Computed values

| formula | space group | functional | result |
|---|---|---|---|
| Au$_4$Cu$_2$PbTe$_8$Zr | Amm2 | SevenNet-0 (machine-learned potential) | volume 31.7 Å³ per atom |
| Ga4Al4N5As3 | Cm | HSE03 | mean density of states in a window of roughly ±0.4 eV centred on E$_F$ 0.046 states/eV per atom |